Simulation summary

Within HSE06-D3(BJ)//r2SCAN+rVV10, the reaction O-H* + Ta(NMe2)5 → O-Ta(NMe2)4* + HNMe2 (Ta(NMe2)5 = pentakis(dimethylamido)tantalum) at a full inhibitor layer of bis(dimethylamino)dimethylsilane (bound by SiMe2(NMe2)2 + H* → SiC4H12N* + C2H7N; 2.1 per nm²), less one molecule per cell, on a-SiO₂ with an OH site density of 4.1 sites/nm² (1.45 nm² supercell) (remark: not checked against measurements; one patch of a glass that a learned potential made; the reference layer relaxed to a lower form; the slab has a lower form) is found to have a TS energy relative to separated reactants of -0.48 eV, an ETS − EIS, with the adsorbed state as initial state (IS) of 0.49 eV, a TS energy on the inhibited surface relative to that on the uninhibited surface, each at its best site of 0.77 eV, a ΔEr for forming the adsorbed products from the non-interacting reactants of -1.07 eV and a reaction energy to the fully separated products, referenced to the separated reactants of -0.65 eV.